Computed values

Within WC, Ru2SrGe2 (I4/mmm, No. 139) is found to have a density of states within about 0.2 eV of the Fermi level of 0.422 states/eV per atom. The (101) surface plane of Fe4NbHf5 (P4/mmm, No. 123) (9.2 Å slab) was studied in HSE06, where its density of states within about 0.2 eV of the Fermi level equals 0.503 states/eV per atom, its spin polarisation near the Fermi level equals -4.85 % and its largest spin moment on one atom equals 3.104 μB. Within r2SCAN, a (100)-oriented film of Ga3Mn2Ti (~8 Å thick ({110} of the parent tetragonal lattice)) (remark: doubtful) is found to have a density of states within about 0.2 eV of the Fermi level of 0.567 states/eV per atom, a spin polarisation near the Fermi level of -12.65 % and a largest spin moment on one atom of 3.924 μB. In2PtBa (Cmcm, No. 63) was studied in PBEsol, where its density of states within about 0.2 eV of the Fermi level equals 0.442 states/eV per atom. The (10-11) surface plane of Al4Rh3 (R-3m, No. 166) (10.7 Å slab) was studied in r2SCAN+D3(BJ)-ATM, where its density of states within about 0.2 eV of the Fermi level equals 0.456 states/eV per atom. Within PBEsol, the (101) surface plane of FeNi (I41/amd, No. 141) (12.5 Å slab) is found to have a density of states within about 0.2 eV of the Fermi level of 1.113 states/eV per atom, a spin polarisation near the Fermi level of -69.79 % and a largest spin moment on one atom of 2.824 μB. A (100)-oriented film of HfGeTe (around 10 angstroms thick, outermost germanium swapped out for lead) was studied in PBEsol, where its density of states within about 0.2 eV of the Fermi level equals 0.348 states/eV per atom. The (110) surface of Mg5AgIn4 (P4/mmm) (6.9 Å film) was studied in PBEsol, where its density of states within about 0.2 eV of the Fermi level equals 0.564 states/eV per atom. Within HSEsol, the (100) surface plane of Ga2Ca2Sr (I4/mmm, No. 139) (14.5 Å slab) is found to have a density of states within about 0.2 eV of the Fermi level of 0.597 states/eV per atom. The (001) surface of SrMg2Rh (Cmcm) (8.0 Å film) was studied in LDA, where its density of states within about 0.2 eV of the Fermi level equals 0.573 states/eV per atom. The (11-20) surface plane of Cu3Sr (R-3m, No. 166) (6.2 Å slab) was studied in PBEsol, where its density of states within about 0.2 eV of the Fermi level equals 0.386 states/eV per atom. Within PBEsol, the (001) surface plane of Ta2Ti2C3 (C2/m, No. 12) (5.2 Å slab) is found to have a density of states within about 0.2 eV of the Fermi level of 0.822 states/eV per atom. Within vdW-DF2, a 2D sheet of NbZr2Te6 (C2/m, No. 12) (2 monolayers) is found to have a density of states within about 0.2 eV of the Fermi level of 0.636 states/eV per atom. Within optB86b-vdW, a (10-10)-oriented film of In2PdLa3Mg3 (~13 Å thick, indexed on the ordered crystal's axes, outermost In replaced by Sn) is found to have a density of states within about 0.2 eV of the Fermi level of 0.955 states/eV per atom. The (110) surface plane of Fe4Mn3 (C2/m, No. 12) (7.6 Å slab) was studied in HISS (remark: doubtful: the result may owe much to the strain of another method's geometry), where its density of states within about 0.2 eV of the Fermi level equals 0.224 states/eV per atom and its spin polarisation near the Fermi level equals 2.91 %. Within r2SCAN, the (100) surface plane of Zn2CuMgSe4 (I-42m, No. 121) (14.0 Å slab) is found to have a density of states within about 0.2 eV of the Fermi level of 0.406 states/eV per atom. The (010) surface plane of CuNiPdLa2 (P21/m, No. 11) (14.5 Å slab) was studied in PBEsol, where its density of states within about 0.2 eV of the Fermi level equals 0.747 states/eV per atom. The (100) surface plane of Ga2In2Mg (P4/mbm, No. 127) (10.8 Å slab) was studied in WC, where its density of states within about 0.2 eV of the Fermi level equals 0.419 states/eV per atom. The (110) surface plane of Ga2CoRu (Fm-3m, No. 225) (8.3 Å slab) was studied in LDA, where its density of states within about 0.2 eV of the Fermi level equals 1.047 states/eV per atom. The (010) surface plane of RuTiSi (Pnma, No. 62) (7.9 Å slab) was studied in PBEsol, where its density of states within about 0.2 eV of the Fermi level equals 0.804 states/eV per atom. The (11-20) surface of SrCaSi4 (P-3m1) (7.8 Å film) was studied in LDA, where its density of states within about 0.2 eV of the Fermi level equals 0.357 states/eV per atom. The (11-20) surface of Co2PtNiCu4 (P3m1) (5.1 Å film) was studied in r2SCAN, where its density of states within about 0.2 eV of the Fermi level equals 0.597 states/eV per atom, its spin polarisation near the Fermi level equals -41.32 % and its largest spin moment on one atom equals 2.097 μB. Within HSE12s, a (001) film of PtPd8Sn2 (about 12 Å thick (on the ordered crystal's own axes)) is found to have a density of states within about 0.2 eV of the Fermi level of 0.315 states/eV per atom. The (100) surface plane of AlPd2 (I4/mmm, No. 139) (13.2 Å slab) was studied in r2SCAN+rVV10 (remark: doubtful), where its density of states within about 0.2 eV of the Fermi level equals 0.373 states/eV per atom. The (110) surface plane of ordered PdIn0.75Al0.25 (P4/mmm, No. 123) (8.9 Å slab) was studied in HSE06, where its density of states within about 0.2 eV of the Fermi level equals 0.315 states/eV per atom. Within r2SCAN, the (001) surface plane of Ta2Y2C3 (C2/m, No. 12) (10.9 Å slab) is found to have a density of states within about 0.2 eV of the Fermi level of 0.423 states/eV per atom. A (010)-oriented film of In3ZrHf2 (~13 Å thick ({110} of the parent tetragonal lattice)) was studied in rMS-RPBEl, where its density of states within about 0.2 eV of the Fermi level equals 0.661 states/eV per atom. Within HSE06, the (110) surface plane of AgPd2Zr (P4/mmm, No. 123) (4.8 Å slab) is found to have a density of states within about 0.2 eV of the Fermi level of 0.336 states/eV per atom. Within r2SCAN+SOC, Zn3Cu2Nb (P4/mmm, No. 123) is found to have a density of states within about 0.2 eV of the Fermi level of 0.364 states/eV per atom. A (11-20) film of AlB2 (about 8 Å thick, with Cd for the outermost Al) was studied in MS-PBEl, where its density of states within about 0.2 eV of the Fermi level equals 0.211 states/eV per atom. The (010) surface plane of SnAg5Au6 (C2/m, No. 12) (4.4 Å slab) was studied in vdW-DF-C09 (remark: doubtful), where its density of states within about 0.2 eV of the Fermi level equals 0.386 states/eV per atom. A 2D sheet of OsOCl2 (Immm, No. 71) (3 monolayers) was studied in HSE06+D3(BJ), where its density of states within about 0.2 eV of the Fermi level equals 0.175 states/eV per atom.